Computed values

According to r²SCAN+rVV10, Pt on the Ga site (PtGa) in tetragonal GaAlSb₂ (P4̄m2, No. 115) (an ordered alloy) (remark: this charge state isn't settled) has a distance from the Pt atom to its nearest neighbour, Sb (charge +1) of 2.56 Å, a displacement of the Pt atom from the lattice site (charge +1) of 0.15 Å, a distance from the Pt atom to its nearest neighbour, Sb (charge -1) of 2.58 Å and a displacement of the Pt atom from the lattice site (charge -1) of 0.05 Å.